Calculated properties

CH₃/Ir(211), 1.09 nm² of surface per periodic cell
functional: optB88-vdW//rev-vdW-DF2
remark: the surface itself rearranges; at best metastable in rev-vdW-DF2; a forced packing, past saturation
mean adsorption energy per adsorbate at 13.7 per nm² (negative values mean binding): -1.42 eV

the gas-phase reaction CH3C(CH2)NCH2 → CH3CCH2 + CH2N
functional: optB88-vdW//PBE0-D3(BJ)
remark: not checked against measurements
ΔH_rxn at 298 K: 342.7 kJ mol⁻¹